Ge3V (#223), substitutional Hf on the vanadium site, 12.5% Hf substitution by DFT-PBEsol → electronic density of states near the Fermi level (within about 0.4 eV) 0.687 states/eV per atom, spin polarization P close to the Fermi level -8.52 %, total spin moment m_s of the cell 11.54 Bohr magnetons, largest local magnetic moment (spin contribution) 1.421 Bohr magnetons
ZrTiSe3Te (Pm) by DFT (LDA) → electronic density of states near the Fermi level (within about 0.4 eV) 0.347 states/eV per atom
Ti2TaNbSi8 (Cm), neutral Nb-on-Ti antisite, 24-atom cell by vdW-DF2 → electronic density of states near the Fermi level (within about 0.4 eV) 0.407 states/eV per atom
HfZr2S2Se2Te2 (C2), Ta substituting for Zr (site 1 of 2), 1 in 6 by r2SCAN+D3(BJ) → electronic density of states near the Fermi level (within about 0.4 eV) 0.250 states/eV per atom